Computed values

Q: What does DFT (r2SCAN) give for PtMn<sub>2</sub>Sc<sub>3</sub>Ge<sub>3</sub> (Amm2) (opposite spins on successive (010) layers)?
A: The magnetic moment is 0.00 μB/atom.

Task: estimate the OFR2 result for Zr2WTi2C5 (R3m) (+2% uniaxial strain along [0001], other dimensions held).
Answer: density of states within about 0.2 eV of the Fermi level 0.231 states/eV per atom